Calculated properties

1. NiAs-type molybdenum mononitride in #194: PBEsol cell length a 2.895 angstrom, length of lattice vector c 5.441 angstrom, D_calc 9.246 g/cm3, avg. NN distance rNN 2.155 angstrom [experimental value: MoN (hexagonal): density = 9.2 g/cm³ (298 K)]